DFT results

1. nitrogen vacancy with an added fluorine atom near the interface of HfO2 deposited on GaN(0001), 1.5 Å into the GaN from interface 1, the Ga face, (0001), of GaN against HfO2: DFT-HSE06 (remark: one site in one model; this method missed its lab check) one third of the trace of the 69Ga hyperfine tensor A, atom with the most spin, charge state +1 2282.9 MHz
2. an N vacancy with added H near the interface of Al2O3 on GaN(0001), 0.9 Å into the GaN from interface 2, the N face, (000-1), of GaN against Al2O3: DFT-HSE06 (remark: one site in one model; this method missed its lab check) one third of the trace of the 69Ga hyperfine tensor A, atom with the most spin, charge state +1 955.4 MHz
3. extra C atom at an interstitial site near the amorphous HfO2/amorphous InGaZn4O7 interface, 4.5 Å into the amorphous InGaZn4O7 from interface 2, bonded to 3 O at charge +4, bonded to 1 Ga + 2 O at charge +2: DFT-HSE06 (remark: one site in one model; the defect moves or rebonds away from this site; this method missed its lab check) one third of the trace of the 69Ga hyperfine tensor A, atom with the most spin, charge state +3 3259.0 MHz
4. missing N atom near the interface of a SiO2 film on GaN(1-100), 3.3 Å into the GaN from interface 1, at a site bonded to 4 Ga: DFT-HSE06 (remark: one site in one model; this method missed its lab check) one third of the trace of the 69Ga hyperfine tensor A, atom with the most spin, charge state 0 2522.6 MHz